{"formula": "Ni diffusion along the Σ9 (221)[1-10] symmetric tilt grain boundary in fcc Ag", "xc": "r2SCAN meta-GGA", "remark": "this method missed its lab check; may depend on the cell's width", "migration barrier of the pair of substitutional Ni and a vacancy on Ag sites (along [1-10]) [eV]": 0.37, "migration barrier of the pair of substitutional Ni and a vacancy on Ag sites (along [11-4]) [eV]": 0.64}